Relaxed structures from a DFT study of B at the Σ11 (332)[1-10] symmetric tilt grain boundary in bcc W

They can include metastable forms and reference structures, such as a clean host or a free molecule. Learned potentials proposed many of the starting structures, and made any amorphous part.

A slab (BW152), relaxed in r2SCAN with the first 24 atoms held:
153
Lattice="8.9633 5.2552 0 -8.9633 5.2552 0 0 0 37.74" pbc="T T F"
W -0.148 0.845 16.971
W -4.629 6.1 16.971
W -0.148 6.1 16.971
W 4.334 6.1 16.971
W -2.339 2.294 17.895
W 2.142 2.294 17.895
W -2.339 7.549 17.895
W 2.142 7.549 17.895
W -4.578 3.723 18.23
W -0.096 3.723 18.23
W 4.385 3.723 18.23
W -0.096 8.978 18.23
W 0.093 1.095 19.511
W 4.575 6.35 19.511
W -4.389 6.35 19.511
W 0.093 6.35 19.511
W -6.627 4.922 19.846
W -2.145 4.922 19.846
W 2.336 4.922 19.846
W 6.817 4.922 19.846
W -4.337 3.473 20.771
W 0.145 3.473 20.771
W 4.626 3.473 20.771
W 0.145 8.728 20.771
B 1.679 2.587 6.327
W -0.047 4.191 6.462
W 4.312 4.24 6.483
W -4.642 4.261 6.485
W -0.154 9.495 6.495
W -2.393 5.605 7.03
W 2.095 5.583 7.05
W 6.565 5.596 7.037
W -6.892 5.674 6.988
W -0.152 1.796 7.591
W -0.158 7.05 7.619
W -4.657 7.075 7.598
W 4.336 7.06 7.62
W -2.386 3.195 8.167
W -2.402 8.44 8.179
W 2.094 8.421 8.159
W 2.101 3.239 8.37
W -4.647 4.659 8.939
W -0.151 4.648 8.961
W 4.341 4.664 8.962
W -0.141 9.906 8.951
W -6.875 6.073 9.61
W -2.401 6.071 9.588
W 2.095 6.095 9.626
W 6.585 6.073 9.596
W -0.153 2.266 10.304
W -4.614 7.519 10.298
W -0.151 7.52 10.278
W 4.34 7.527 10.275
W -2.391 3.694 10.963
W 2.096 3.698 11.005
W -2.384 8.949 10.966
W 2.094 8.954 10.964
W -4.628 5.134 11.659
W -0.149 5.135 11.664
W 4.344 5.136 11.668
W -0.144 10.387 11.663
W 2.096 1.313 12.34
W -2.387 6.569 12.332
W 2.096 6.573 12.33
W 6.576 6.57 12.333
W -4.629 2.752 13.002
W -0.149 2.75 13.007
W 4.339 2.751 13.008
W -0.146 8.005 13.003
W -6.864 4.175 13.69
W -2.383 4.177 13.687
W 2.099 4.178 13.698
W 6.583 4.177 13.689
W -0.143 0.359 14.331
W -4.625 5.614 14.331
W -0.143 5.615 14.332
W 4.339 5.617 14.334
W -2.384 1.785 15.044
W 2.098 1.785 15.048
W -2.384 7.04 15.045
W 2.098 7.043 15.05
W -4.616 3.218 15.68
W -0.136 3.217 15.682
W 4.349 3.217 15.682
W -0.134 8.473 15.68
W -6.863 4.66 16.398
W -2.381 4.659 16.396
W 2.1 4.659 16.401
W 6.582 4.658 16.397
W -2.105 2.032 21.345
W 2.376 2.032 21.345
W -2.105 7.287 21.345
W 2.376 7.287 21.345
W 0.127 0.591 22.061
W -4.355 5.846 22.061
W 0.127 5.846 22.061
W 4.608 5.846 22.061
W -6.586 4.414 22.695
W -2.104 4.414 22.695
W 2.377 4.414 22.695
W 6.859 4.414 22.695
W -4.348 2.988 23.409
W 0.133 2.988 23.409
W 4.615 2.988 23.409
W 0.133 8.243 23.409
W -2.11 1.551 24.051
W 2.371 1.551 24.051
W -2.11 6.806 24.051
W 2.372 6.806 24.051
W 0.134 0.126 24.736
W -4.347 5.381 24.736
W 0.134 5.381 24.736
W 4.616 5.381 24.736
W -6.591 3.943 25.406
W -2.11 3.943 25.406
W 2.372 3.943 25.406
W -2.11 9.198 25.406
W 0.131 2.509 26.074
W -4.35 7.764 26.074
W 0.131 7.764 26.074
W 4.613 7.764 26.074
W -6.591 6.327 26.772
W -2.109 6.327 26.772
W 2.372 6.327 26.772
W 6.854 6.327 26.772
W -4.352 4.9 27.453
W 0.129 4.9 27.453
W 4.611 4.9 27.453
W 0.129 10.155 27.453
W -2.111 3.451 28.132
W 2.37 3.451 28.132
W -2.111 8.706 28.132
W 2.37 8.706 28.132
W 0.129 2.039 28.783
W -4.353 7.294 28.783
W 0.129 7.294 28.783
W 4.61 7.294 28.783
W -6.595 5.826 29.549
W -2.113 5.826 29.549
W 2.368 5.826 29.549
W 6.85 5.826 29.549
W -4.354 4.444 30.107
W 0.128 4.444 30.107
W 4.61 4.444 30.107
W 0.128 9.699 30.107
W -2.113 2.992 30.698
W 2.368 2.992 30.698
W -2.113 8.247 30.698
W 2.368 8.247 30.698
W 0.124 1.632 31.247
W -4.358 6.887 31.247
W 0.124 6.887 31.247
W 4.605 6.887 31.247

A slab (BW152), relaxed in r2SCAN with the first 24 atoms held:
153
Lattice="8.9633 5.2552 0 -8.9633 5.2552 0 0 0 37.74" pbc="T T F"
W -0.148 0.845 16.971
W -4.629 6.1 16.971
W -0.148 6.1 16.971
W 4.334 6.1 16.971
W -2.339 2.294 17.895
W 2.142 2.294 17.895
W -2.339 7.549 17.895
W 2.142 7.549 17.895
W -4.578 3.723 18.23
W -0.096 3.723 18.23
W 4.385 3.723 18.23
W -0.096 8.978 18.23
W 0.093 1.095 19.511
W 4.575 6.35 19.511
W -4.389 6.35 19.511
W 0.093 6.35 19.511
W -6.627 4.922 19.846
W -2.145 4.922 19.846
W 2.336 4.922 19.846
W 6.817 4.922 19.846
W -4.337 3.473 20.771
W 0.145 3.473 20.771
W 4.626 3.473 20.771
W 0.145 8.728 20.771
W -4.632 4.258 6.494
W -0.151 4.258 6.494
W 4.331 4.258 6.494
W -0.15 9.514 6.494
W -6.87 5.618 7.043
W -2.388 5.618 7.043
W 2.093 5.618 7.043
W 6.575 5.618 7.043
W -0.149 1.815 7.635
W -4.63 7.07 7.635
W -0.149 7.07 7.635
W 4.333 7.07 7.635
W -2.389 3.197 8.193
W 2.093 3.197 8.193
W -2.389 8.453 8.193
W 2.093 8.453 8.193
W -4.63 4.665 8.958
W -0.149 4.665 8.958
W 4.333 4.665 8.958
W -0.149 9.92 8.958
W -6.869 6.077 9.61
W -2.388 6.077 9.61
W 2.094 6.077 9.61
W 6.575 6.077 9.61
W -0.146 2.271 10.288
W -4.627 7.526 10.288
W -0.146 7.526 10.288
W 4.336 7.526 10.288
W -2.388 3.698 10.969
W 2.094 3.698 10.969
W -2.388 8.953 10.969
W 2.094 8.953 10.969
W -4.626 5.136 11.667
W -0.144 5.136 11.667
W 4.338 5.136 11.667
W -0.144 10.391 11.667
W 2.095 1.314 12.335
W -2.387 6.57 12.335
W 2.095 6.57 12.335
W 6.576 6.57 12.335
W -4.629 2.752 13.005
W -0.147 2.752 13.005
W 4.334 2.752 13.005
W -0.147 8.007 13.005
W -6.864 4.177 13.691
W -2.382 4.177 13.691
W 2.099 4.177 13.691
W 6.581 4.177 13.691
W -0.144 0.36 14.333
W -4.625 5.615 14.333
W -0.144 5.615 14.332
W 4.338 5.615 14.333
W -2.384 1.785 15.047
W 2.097 1.785 15.047
W -2.384 7.04 15.047
W 2.098 7.041 15.047
W -4.616 3.218 15.681
W -0.135 3.218 15.681
W 4.347 3.218 15.681
W -0.134 8.473 15.681
W -6.863 4.659 16.396
W -2.381 4.659 16.396
W 2.1 4.659 16.397
W 6.582 4.659 16.397
W -2.106 2.032 21.345
W 2.376 2.031 21.341
W -2.105 7.287 21.346
W 2.376 7.287 21.344
W 0.125 0.59 22.059
W -4.353 5.844 22.06
W 0.126 5.846 22.062
W 4.608 5.845 22.062
W -6.586 4.412 22.694
W -2.105 4.412 22.697
W 2.377 4.415 22.692
W 6.858 4.412 22.697
W -4.349 2.985 23.411
W 0.133 2.989 23.409
W 4.614 2.988 23.409
W 0.133 8.241 23.411
W 2.372 1.551 24.043
W -2.112 1.549 24.053
W -2.109 6.805 24.055
W 2.37 6.803 24.052
W 0.131 0.123 24.734
W -4.345 5.378 24.736
W 0.134 5.379 24.739
W 4.615 5.377 24.74
W -6.593 3.939 25.402
W -2.11 3.942 25.409
W 2.372 3.945 25.411
W -2.11 9.195 25.41
W 0.124 2.508 26.075
W -4.346 7.762 26.078
W 0.132 7.76 26.083
W 4.612 7.759 26.08
W -6.595 6.325 26.736
W -2.106 6.321 26.78
W 2.372 6.325 26.78
W 6.851 6.321 26.776
W -4.345 4.892 27.439
W 0.116 10.144 27.442
W 0.124 4.898 27.467
W 4.615 4.891 27.464
W -2.122 3.444 28.146
W 2.369 3.466 28.116
W 2.375 8.699 28.132
W -2.099 8.698 28.155
W 0.12 2.034 28.781
W -4.351 7.274 28.781
W 0.146 7.285 28.804
W 4.604 7.276 28.793
W -6.604 5.865 29.368
W -2.117 5.819 29.574
W 2.367 5.791 29.583
W 6.863 5.811 29.566
W 0.124 4.429 30.124
W 4.619 4.42 30.123
W 0.156 9.702 30.148
W -4.356 4.423 30.152
W -2.106 2.966 30.706
W 2.365 2.954 30.692
W -2.111 8.229 30.713
W 2.389 8.298 30.754
W 4.611 6.863 31.249
W 0.149 1.61 31.26
W -4.458 6.816 31.279
W 0.134 6.886 31.257
B -6.206 5.212 31.41

A slab (W152), relaxed in r2SCAN with the first 24 atoms held:
152
Lattice="8.9633 5.2552 0 -8.9633 5.2552 0 0 0 37.74" pbc="T T F"
W -0.148 0.845 16.971
W -4.629 6.1 16.971
W -0.148 6.1 16.971
W 4.334 6.1 16.971
W -2.339 2.294 17.895
W 2.142 2.294 17.895
W -2.339 7.549 17.895
W 2.142 7.549 17.895
W -4.578 3.723 18.23
W -0.096 3.723 18.23
W 4.385 3.723 18.23
W -0.096 8.978 18.23
W 0.093 1.095 19.511
W 4.575 6.35 19.511
W -4.389 6.35 19.511
W 0.093 6.35 19.511
W -6.627 4.922 19.846
W -2.145 4.922 19.846
W 2.336 4.922 19.846
W 6.817 4.922 19.846
W -4.337 3.473 20.771
W 0.145 3.473 20.771
W 4.626 3.473 20.771
W 0.145 8.728 20.771
W -4.635 4.254 6.495
W -0.153 4.254 6.495
W 4.329 4.254 6.495
W -0.153 9.508 6.495
W -6.872 5.614 7.044
W -2.39 5.614 7.043
W 2.091 5.614 7.043
W 6.573 5.614 7.043
W -0.151 1.811 7.635
W -4.633 7.066 7.635
W -0.151 7.066 7.635
W 4.331 7.066 7.635
W -2.391 3.194 8.193
W 2.091 3.193 8.193
W -2.391 8.449 8.193
W 2.091 8.448 8.193
W -4.632 4.661 8.958
W -0.15 4.661 8.958
W 4.331 4.661 8.958
W -0.15 9.916 8.958
W -6.871 6.074 9.61
W -2.389 6.073 9.61
W 2.092 6.073 9.61
W 6.574 6.074 9.61
W -0.147 2.268 10.288
W -4.629 7.523 10.288
W -0.147 7.523 10.288
W 4.334 7.523 10.288
W -2.389 3.695 10.969
W 2.092 3.695 10.969
W -2.389 8.95 10.969
W 2.092 8.95 10.97
W -4.627 5.133 11.667
W -0.145 5.133 11.667
W 4.337 5.133 11.667
W -0.145 10.388 11.667
W 2.093 1.312 12.335
W -2.388 6.567 12.335
W 2.093 6.567 12.335
W 6.575 6.567 12.335
W -4.63 2.75 13.005
W -0.148 2.75 13.005
W 4.334 2.75 13.005
W -0.148 8.005 13.005
W -6.865 4.175 13.691
W -2.383 4.175 13.691
W 2.099 4.175 13.691
W 6.58 4.175 13.691
W -0.144 0.358 14.332
W -4.626 5.613 14.333
W -0.144 5.613 14.332
W 4.337 5.613 14.332
W -2.385 1.784 15.047
W 2.097 1.784 15.047
W -2.385 7.039 15.047
W 2.097 7.039 15.047
W -4.617 3.217 15.681
W -0.135 3.217 15.681
W 4.347 3.217 15.681
W -0.135 8.472 15.681
W -6.863 4.658 16.397
W -2.382 4.658 16.397
W 2.1 4.658 16.397
W 6.582 4.658 16.397
W -2.105 2.032 21.345
W 2.376 2.032 21.345
W -2.106 7.287 21.345
W 2.376 7.287 21.345
W 0.127 0.591 22.061
W -4.355 5.846 22.061
W 0.127 5.846 22.061
W 4.608 5.846 22.061
W -6.586 4.414 22.695
W -2.104 4.414 22.695
W 2.377 4.414 22.695
W 6.859 4.414 22.695
W -4.348 2.988 23.409
W 0.133 2.988 23.409
W 4.615 2.988 23.409
W 0.133 8.243 23.409
W -2.11 1.551 24.051
W 2.371 1.551 24.051
W -2.11 6.806 24.051
W 2.371 6.806 24.051
W 0.134 0.126 24.736
W -4.347 5.381 24.736
W 0.134 5.381 24.736
W 4.616 5.381 24.736
W -6.591 3.943 25.407
W -2.11 3.943 25.406
W 2.372 3.943 25.406
W -2.11 9.198 25.406
W 0.131 2.509 26.074
W -4.351 7.764 26.074
W 0.131 7.764 26.074
W 4.613 7.764 26.074
W -6.591 6.327 26.772
W -2.109 6.327 26.772
W 2.372 6.327 26.772
W 6.854 6.327 26.772
W -4.352 4.9 27.453
W 0.129 4.9 27.453
W 4.611 4.9 27.453
W 0.129 10.155 27.453
W -2.111 3.451 28.132
W 2.37 3.451 28.132
W -2.111 8.706 28.132
W 2.37 8.706 28.132
W 0.129 2.038 28.783
W -4.353 7.294 28.783
W 0.129 7.294 28.783
W 4.61 7.294 28.783
W -6.595 5.826 29.549
W -2.113 5.826 29.549
W 2.368 5.826 29.549
W 6.85 5.826 29.549
W -4.354 4.444 30.107
W 0.128 4.444 30.107
W 4.61 4.444 30.107
W 0.128 9.699 30.107
W -2.113 2.992 30.698
W 2.368 2.992 30.698
W -2.113 8.247 30.698
W 2.368 8.247 30.698
W 0.123 1.632 31.247
W -4.358 6.887 31.247
W 0.123 6.887 31.247
W 4.605 6.887 31.247
